{"formula": "orthorhombic LaP5O14", "xc": "r²SCAN", "distance to the next conduction band [eV]": 0.00, "hole mass [m_e]": 25, "hole density of states mass [m_e]": 10, "effective density of valence states at 300 K [per cm³]": 8.5e+20, "distance to the next valence band [eV]": 0.00}
{"formula": "K2CaCeF8", "sg": "I-4m2, no. 119", "xc": "r²SCAN", "distance to the next conduction band [eV]": 0.00, "hole mass [m_e]": 5.1, "hole density of states mass [m_e]": 4.7, "effective density of valence states at 300 K [per cm³]": 2.5e+20, "distance to the next valence band [eV]": 0.04}